First-principles data

Calculations on the band of the bend of OH bonded to Si (mixed with the motion of the slab's own bonds; Si-O stretch of OH bonded to Si; 2 modes per cell) at the reacting site before the step O-H* + Ru(EtCp)(dmpd) → O-Ru(EtCp)* + Hdmpd (dmpd = 2,4-dimethylpentadienyl) on α-cristobalite SiO₂(101) surface with 4.9 single silanol groups per nm² (slab model with a cell area of 1.6 nm²) with r2SCAN+rVV10 (remark: not checked against measurements) yield an IR intensity per cell with the field normal to the surface of 2.3 km/mol.